YNi2Ga5 (Immm) was studied in r2SCAN, where its highest zone-centre line's slope with pressure equals 3.20 cm⁻¹ per GPa, its highest zone-centre line's Grüneisen parameter equals 1.09, its highest Raman-active line's slope with pressure equals 4.00 cm⁻¹ per GPa, its least Grüneisen parameter of a zone-centre line above 50 cm⁻¹ equals 1.09 and its bulk modulus under hydrostatic pressure equals 107 GPa. monoclinic Fe5C2 (30-1) (C2/c) was studied in r2SCAN, where its work function equals 4.27 eV. Within r2SCAN, tetragonal hafnium silicon selenide (001) (P4/nmm) is found to have a surface energy of 0.08 J/m2. Cs2NiCl5 (P4/mmm) was studied in r2SCAN, where its net moment equals 0.00 μB/atom. rhombohedral SrBi3O6 (R-3) was studied in r²SCAN+rVV10 (remark: only rough, in a semimetal), where its ratio of the second-greatest to the greatest of the three principal plasma energies equals 0.18. Within AMSET without the carriers' screening of phonons (r²SCAN's bands fitted to HSE06's, with spin-orbit coupling), monoclinic BeAl2SiN4 (Pc) (temperature: 900, bands: hse06, carriers: holes, doping: 19) is found to have a Seebeck coefficient with 10¹⁹ holes per cm³ at 900 K by AMSET of 531 μV/K, a peak power factor with holes at 900 K by AMSET of 9.7 μW/(cm K²), a peak power factor with holes at 900 K by AMSET along the best axis of 11.6 μW/(cm K²), a ratio of the best axis's peak power factor with holes at 900 K by AMSET to the worst axis's at that doping of 1.6 and a peak figure of merit with holes at 900 K for an assumed lattice of 0.61. Within r²SCAN+rVV10, orthorhombic In3AsSe2S (110) (Pmn2_1) is found to have a surface energy of 0.54 J/m2. hexagonal AlZr4N3 (P6_3/mmc) was studied in phonons alone in r²SCAN, at 300 K, where its mean free path of electrons at 300 K in r2SCAN equals 5.1 nm. Within r²SCAN+DMFT at 600 K with a fixed double counting, tetragonal Fe2MnAl (I4/mmm) is found to have a resistivity's change with a tenth of the assumed scattering rate of 8 %, a paramagnet's power factor at 600 K by DMFT of 0.0 μW/(cm K²) and a paramagnet's electronic thermal conductivity at 600 K by DMFT of 11.9 W/(m K). Within r2SCAN, monoclinic Sr2TmTaO6 (P2_1/c) is found to have an energy of formation of -3.52 eV/atom. RbY3S4 (P63/mmc) was studied in r2SCAN, where its density equals 4.15 g/cm³, its energy above competing phases equals 11 meV/atom, its cohesive energy equals 5.32 eV/atom and its states at Fermi level equals 0.33 per eV per atom. cubic Nb3Fe20B6 (Fm-3m) was studied in r2SCAN, where its volume equals 10.8 Å³/atom. Within r²SCAN+U, Ba2CuGe2O7 (P-421m) is found to have a bulk modulus of 83 GPa. Within r2SCAN, D03-ordered triiron aluminide (110) is found to have a work function of 4.75 eV. monoclinic Pb2Bi2O2S3 (C2/m) (temperature: 900, bands: hse06, carriers: electrons, doping: 19) was studied in AMSET without the carriers' screening of phonons (r²SCAN's bands fitted to HSE06's, without spin-orbit coupling), where its Seebeck coefficient with 10¹⁹ electrons per cm³ at 900 K by AMSET equals -306 μV/K, its peak power factor with electrons at 900 K by AMSET equals 9.3 μW/(cm K²), its peak power factor with electrons at 900 K by AMSET along the best axis equals 15.9 μW/(cm K²), its ratio of the best axis's peak power factor with electrons at 900 K by AMSET to the worst axis's at that doping equals 2.6 and its peak figure of merit with electrons at 900 K for an assumed lattice equals 0.40. Within rev-vdW-DF2, monoclinic SbTeSe4 (P2/m) is found to have a volume of 26.9 Å³/atom.